monoclinic Ca3NF3 (P21/m, monoclinic) by BLYP (remark: doubtful: it includes the strain energy of another functional's geometry) => ΔE_f -3.00 eV atom⁻¹
tetragonal Zr2SiPTe2 (P-4m2, tetragonal) by r2SCAN-L (remark: doubtful: it includes the strain energy of another functional's geometry) => ΔE_f -0.94 eV atom⁻¹
orthorhombic Zr2AuGa (Pmmm, orthorhombic) by r2SCAN => ΔE_f -0.56 eV atom⁻¹
tetragonal Zn2Sc2Zr (I4/mmm, tetragonal) by TM => ΔE_f -0.15 eV atom⁻¹
monoclinic Cu2Ga2Se3Te (C2, monoclinic) by rev-vdW-DF2 => ΔE_f -0.40 eV atom⁻¹
trigonal CoNiCuGa2 (P3m1, trigonal) by PET-OMat-S (machine-learned potential) => ΔE_f -0.14 eV atom⁻¹
orthorhombic GaAlNP (Pmn21, orthorhombic) by vdW-DF3-opt2 (remark: doubtful: it includes the strain energy of another functional's geometry) => ΔE_f -0.50 eV atom⁻¹
TaW3Ni2 (Fmm2) by PBEsol => ΔE_f -0.03 eV atom⁻¹
rhombohedral zinc silicofluoride (ZnSiF6) (R-3, rhombohedral) by r2SCAN => ΔE_f -3.11 eV atom⁻¹
monoclinic HfSe2IBr (C2, monoclinic) by rVV10 => ΔE_f -1.09 eV atom⁻¹
hexagonal LiSrP (P63/mmc, hexagonal) by SevenNet-l3i5+D3(BJ) (machine-learned potential) => ΔE_f -1.03 eV atom⁻¹
Na2H4O2BrI (Pmm2) by r2SCAN => ΔE_f -1.32 eV atom⁻¹
tetragonal ordered InAs0.8Sb0.2 (I-4, tetragonal) by LDA => ΔE_f -0.18 eV atom⁻¹
orthorhombic silicon(IV) sulfide (SiS2) (Pna21, orthorhombic) by r2SCAN+D4 => ΔE_f -0.79 eV atom⁻¹ [measured: SiS2 (Ibam): formation enthalpy -250.6 kJ/mol (298 K)]
tetragonal Pd5Pb7 (I4mm, tetragonal) by r2SCAN => ΔE_f -0.25 eV atom⁻¹
trigonal Ga2AlPSb2 (P3m1, trigonal) by LDA (remark: doubtful: it includes the strain energy of another functional's geometry) => ΔE_f -0.15 eV atom⁻¹